Computed values

compound & space group & case & method & remark & E$_f$ − E$_f$,min for H sites, Ta-rich limit bounded by zero native defect formation energy [eV] & E$_f$ − E$_f$,min for H sites, Si-rich limit bounded by zero native defect formation energy [eV] & defect formation energy relative to the lowest-energy H site, with chemical potentials halfway between their extremes [eV] \\
\hline
TaSi$_2$ & P6$_2$22 & nearest-neighbor v$_\text{Ta}$–H$_\text{i}$ pair & RPBE & not checked against measurements & 3.42 & 0.00 & 1.35 \\